1. Li3ZnAl2 (P2_1/m, no. 11): linear response in r2SCAN λe-ph 0.23
2. Sc5N4 (R-3m, no. 166): linear response in r2SCAN λe-ph 0.22
3. Bi3Te4 (R-3m): linear response in PBEsol λe-ph 0.67
4. Cs6RbS (C2/c, no. 15): linear response in r2SCAN λe-ph 0.14
5. Sc3RuB7 (Cmcm, no. 63): linear response in r2SCAN λe-ph 0.29
6. Sc3AlC4 (Immm, no. 71): linear response in r2SCAN λe-ph 0.29
7. Ti3PN (Cmcm): linear response in r2SCAN λe-ph 0.28
8. CoIn3 (P4_2/mnm, no. 136): linear response in PBEsol λe-ph 0.18
9. α-titanium silicon carbide: linear response in r2SCAN λe-ph 0.37
10. Sc5CN4 (I4/m, no. 87): linear response in r2SCAN λe-ph 0.21
11. Mg7In5 (Cmmm, no. 65), spin-orbit: if heavy: linear response in r2SCAN λe-ph 0.42
12. Ti3Cu2 (P4/nmm), spin-orbit: if heavy: linear response in r2SCAN λe-ph 0.32
13. Sc2CoAl4Si2 (I4/mmm, no. 139): linear response in r2SCAN λe-ph 0.16
14. Ti4AlN2 (Cmcm, no. 63): linear response in r2SCAN λe-ph 0.35
15. scandium monocarbide (ScC) (Pnma, no. 62): linear response in r2SCAN λe-ph 0.42
16. SrCu5P2 (Immm, no. 71): linear response in r2SCAN λe-ph 0.35
17. SnAsTe3 (R3m, no. 160): linear response in PBEsol (remark: relaxed again to a c axis 7% shorter than its try's) λe-ph 0.70
18. Y3MgN (Pm-3m, no. 221): linear response in r2SCAN λe-ph 0.32
19. Ca2Pd4As3 (I-4m2): linear response in PBEsol λe-ph 0.72
20. Er2NiS (Cmcm): linear response in r2SCAN λe-ph 0.57
21. YMg4Pd (Pmma, no. 51): linear response in r2SCAN λe-ph 0.29
22. Ti2InC (P63/mmc): linear response in r2SCAN λe-ph 0.134
23. LaNi2Si2 (P4/nmm), spin-orbit: if heavy: linear response in r2SCAN λe-ph 0.51
24. TiCu5 (F-43m): linear response in PBEsol λe-ph 0.87